Calculated properties

Task: estimate the r²SCAN result for Sr2HfSnO6 in C2/m (remark: doubtful).
Answer: hole mass (harmonic mean over directions) 1.969 m_e